First-principles data

Calculations on holes in SrSc2O4 in Pnma with r2SCAN + SOC yield a max. power factor/τ (T = 300 K) of 14 ×10¹⁰ W/(m K² s), a max. power factor/τ (T = 600 K) of 26 ×10¹⁰ W/(m K² s) and a max. power factor/τ (T = 900 K) of 33 ×10¹⁰ W/(m K² s).